Simulation summary

RPBE//rev-vdW-DF2 gives the CCCHCHO adsorbate on Ir(100) (remark: the same calculation in rev-vdW-DF2 missed its lab check) a formation energy referenced to gas-phase CH₄, H₂O and H₂ of 5.91 eV.

optB88-vdW//rev-vdW-DF2 predicts that NH₂_ad on the NiAl(110) facet terminated by both Al and Ni and already bearing NH at a surface density of 6.4 nm⁻² (simulation cell of 0.94 nm² in the surface plane) (remark: the same calculation in rev-vdW-DF2 missed its lab check on clean surfaces) has an E_f (vs. NH₃(g), H₂(g)) of -0.49 eV and a ΔE_ads relative to the clean surface (positive = weaker adsorption) of 0.03 eV.